Simulation summary

When an isolated Mo adatom on Cu(110) under 1.5% biaxial tensile strain is calculated with transition-state theory on r2SCAN+rVV10 (remark: not checked against measurements; the adatom is metastable, as it's lower once it enters or rearranges the surface; the prefactor is assumed, and may be tenfold off), the rate per path of exchange with a surface atom (25 °C) is 9e+07 s⁻¹, the rate per path of exchange with a surface atom (100 °C) is 6.4e+08 s⁻¹, the rate per path of exchange with a surface atom (250 °C) is 5.9e+09 s⁻¹ and the rate per path of exchange with a surface atom (400 °C) is 2e+10 s⁻¹.